According to LAK ΔSCF on r2SCAN geometries, an O atom (of a hydroxyl; neighbours Zn at 2.00 Å (which has 4 O), In at 2.26 Å (5 O), In at 2.40 Å (5 O); H at 0.983 Å; 0.98 Å from the defect) at interstitial H (charge +1; as a hydroxyl; nearest metals Zn at 2.6 Å, In at 2.7 Å, In at 3.0 Å, In at 3.0 Å and In at 3.0 Å) in amorphous 2:1:1 indium-gallium-zinc oxide (remark: a learned potential made the glass; includes a lasting rearrangement of the glass; without the cell's charged background, about 0.2 eV higher per unit of positive charge) has a ΔBE(O 1s) relative to the O mean in the defect-free film of 1.40 eV. According to DFT-PBEsol, the band of the O-H stretch of weakly hydrogen-bonded OH bonded to three La (the higher in wavenumber of 2 such; one mode per cell) at the reacting site before the step O-H* + O-HfCl3* → (O)2HfCl2* + HCl (earlier: HfCl4 binds at O-H and loses Cl as HCl) on hydroxylated hexagonal La2O3(0001), with 10.0 OH per nm² (1.2 nm² cell) (remark: such values missed their lab check in r2SCAN+rVV10; one of several forms of this termination) has a harm. freq. of 3587 1/cm. According to PBEsol on HSE06 geometries, the lithium–boron complex (Li_Al–B_Al) in wurtzite aluminum nitride (P63mc) (charge -1, spin 1/2, about C1 symmetry, nucleus: Al with 4 N at 1.86 to 1.96 Å, 1.96 Å from the atom with the most spin) (remark: the isotropic part lacks core polarization) has an isotropic ²⁷Al HFCC of -19.0 MHz and a ²⁷Al dipolar hyperfine coupling b (A∥ = a_iso + 2b) of 0.80 MHz. According to HSE06-D3(BJ)//r2SCAN+rVV10, the etch step *Sn + *OH + HCl(g) + H2O(g) → *Sn-Cl + H2O(g) + H2O(g) (HCl turning OH into H2O, with H2O as the proton's relay) on hydroxylated rutile SnO2(110), with 4.7 terminal OH and 4.7 bridging OH per nm² (simulation cell of 1.29 nm²) (remark: not checked against measurements; a barrierless path may exist; may be too low, as electrons may enter the slab's coarsely sampled conduction band; sensitive to the slab's thickness) has a barrier height referenced to an intermediate of 0.62 eV. According to DFT-HSE06, Si on Hf's site near the interface of HfO2 on Si(001) (3.1 Å into the amorphous HfO2 from interface 1, the upper (001) face of Si against HfO2, at a site bonded to 6 O) (remark: one site in one model; shallow levels aren't counted) has a defect charge stable across the Si bandgap of 0.00 e. At the harmonic transition-state theory on RPBE//rev-vdW-DF2 level, the elementary step Si2Cl6* → 2 SiCl3* on a NiSi(111) slab exposing both Ni and Si and precovered with 6.9 CO/nm² (in-plane cell area 1.16 nm²) (remark: the surface itself rearranges; only an estimate, as no saddle converged; may be too fast, as any rise to the separated fragments isn't counted) shows a log10 of the unblocked reaction probability per gas-surface encounter at 300 °C (no blocking by the layer) of -45.6. At the optB88-vdW//rev-vdW-DF2 level, the reaction RuO(EtCp)* → Ru(EtCp)* + O* on Ru(10-15) precovered with 11.8 O per nm² (in-plane cell area 1.35 nm²) (remark: the same calculation in rev-vdW-DF2 missed its lab check on clean surfaces' barriers; the layer rearranges into a higher form than its reference, and a lower one may exist; the search may have missed a lower arrangement of the layer) shows a forward activation barrier from the adsorbed reactant of 0.96 eV. According to PBEsol on HSE06 geometries, the tin–lithium complex (Sn_Ga–Li_Ga) in monoclinic gallium oxide (charge +1, spin 1, on the Ga site with 4 O at a mean 1.84 Å and the Ga site with 6 O at a mean 2.00 Å, about Cs symmetry, nucleus: Ga with 4 O at 1.82 to 1.86 Å, 3.3 Å from the atom with the most spin) has a ⁶⁹Ga quadrupole coupling constant of -18.2 MHz and a Voronoi spin population of the atom of -0.002 electrons. At the LAK with a full core hole on r2SCAN geometries level, an O atom (neighbours Ga at 1.92 Å (which has 4 O), Ga at 2.00 Å (4 O), Zn at 2.06 Å (4 O), Zn at 2.26 Å (4 O); 2.39 Å from the defect) at an O vacancy (charge +2; the missing O was bonded to 1 Ga and 3 Zn; nearest metals Ga at 2.0 Å, Zn at 2.1 Å, Zn at 2.7 Å, Zn at 2.8 Å and Ga at 3.4 Å) in amorphous 1:3:6 indium-gallium-zinc oxide (broadened by 1 eV, energy scale aligned to the experimental peak of ZnO) (remark: not checked against measurements; a learned potential made the glass) shows a σ_peak (O K-edge absorption, 1st of 2 peaks) of 1.33 Mb and a cross section at the 2nd of 2 maxima in the O K-edge NEXAFS of 0.37 Mb. At the r2SCAN+rVV10 level, the reaction O-H* + Pt(acac)2 → O-Pt(acac)* + Hacac (first ligand exchange) on hydroxylated Al2O3(0001) of the α phase, with 15.3 bridging OH groups per nm² (in-plane supercell area of 1.37 nm²) shows an energy of the slab's highest occupied state with respect to vacuum prior to reaction of -5.57 eV, a lowest unoccupied orbital energy of the unreacted slab on the vacuum scale of -0.60 eV, a vacuum-referenced highest occupied level of the reacted slab once any volatile product has desorbed of -4.62 eV and a slab LUMO energy relative to vacuum after the reaction step (any gaseous product removed) of -1.71 eV. According to DFT-r2SCAN, a Ga atom (bonded to 5 O; 3.86 Å from the defect) at an O vacancy (charge 0; the missing O was bonded to 2 Ga and 1 Zn; nearest metals Ga at 1.3 Å, Zn at 1.8 Å, Ga at 2.4 Å, Ga at 2.9 Å and Zn at 3.5 Å) in amorphous Ga-Zn oxide (Ga:Zn = 5:1) (remark: such values missed their lab check; a learned potential made the glass) has a C_Q (e²qQ/h) of ⁷¹Ga of 9.9 MHz and an EFG asymmetry parameter η of 0.60. At the RPBE//r2SCAN+rVV10 level, the ligand transfer F* + Al(NMe2)3 → NMe2* + AlF(NMe2)2, which hands NMe2 to a top Zn atom (originally bonded to 4 F and 1 O) on fluorinated wz-ZnO(10-10), 11.9 F nm⁻² (surface area of 1.34 nm² per cell) (remark: not checked against measurements; its electronic state is in doubt; the surface is metastable, as it has a lower form) shows a reactant adsorption energy before reaction (negative means binding) of -0.85 eV, a final-state energy before desorption, relative to the separated reactants of -0.79 eV and an energy of the desorbed gaseous product relative to its adsorbed state of -0.07 eV. At the RPBE at r2SCAN's lattice level, the nitrogen–calcium complex (N_O–Ca_Zr) in monoclinic zirconia (charge +1, at a 3-fold site of O, C1 symmetry, local vibrational mode: the only one, mainly a stretch of O-N) (remark: its lab check passed, but had no case like this) shows a harm. freq. of 1374 1/cm. At the transition-state theory on rev-vdW-DF2//r2SCAN+rVV10 level, the reaction N-WCl4* + N2H4 → N-WCl3(NHNH2)* + HCl (co-reactant's ligand exchange; following N-H* + WCl5 → N-WCl4* + HCl; the grafted W is bonded to one N of the surface; one surface proton has also moved) on β-Si3N4 (0001) surface with NH2 and NH densities of 6.0 and 6.0 nm⁻², respectively (A = 1.50 nm² per surface cell) (remark: r2SCAN+rVV10 missed its lab check on barriers; a lower path may exist; the products lie above the transition state) shows a log10 of the reaction rate per free site in s⁻¹ from the gas at 1 Torr and 200 °C of 0.8, a log10 of the reaction rate per free site in s⁻¹ from the gas at 1 Torr and 300 °C of 1.1, a log10 of the reaction rate per free site in s⁻¹ from the gas at 1 Torr and 400 °C of 1.3, a base-10 logarithm of the rate constant (s⁻¹) at 100 °C, with the adsorbed state as the initial state of 0.1, a base-10 logarithm of the rate constant (s⁻¹) at 200 °C, with the adsorbed state as the initial state of 2.9 and a base-10 logarithm of the rate constant (s⁻¹) at 300 °C, with the adsorbed state as the initial state of 4.8. At the PBEsol on r2SCAN geometries level, titanium diffusion via vacancies in cubic OsAl (Pm-3m) (substitutional on the Al site, paired with V_Al) (remark: not checked against measurements; activation energies built on it missed their lab check) shows a migration barrier in all three dimensions of 4.37 eV and an energy of the highest solute–vacancy exchange transition state above the lowest-energy solute–vacancy pair of 4.37 eV. According to DFT-HSE06, the selenium–gold complex (Se_Si–Au_Si) in diamond cubic silicon (Fd-3m) (global-minimum configuration found for each charge state) has a change in defect formation energy at -1.5% volumetric strain under hydrostatic deformation, charge state 0 of 76 meV, a change in defect formation energy at +1.5% volumetric strain under hydrostatic deformation, charge state 0 of -77 meV, a formation energy shift for q = 0 under -2% in-plane biaxial strain on (001), energetically preferred orientation of 19 meV, a formation energy shift for q = 0 under +2% in-plane biaxial strain on (001), energetically preferred orientation of -238 meV, a ΔE_form (-1% strain, uniaxial stress ∥ [110], q = 0, most stable orientation) of -30 meV and a ΔE_form (+1% strain, uniaxial stress ∥ [110], q = 0, most stable orientation) of -74 meV.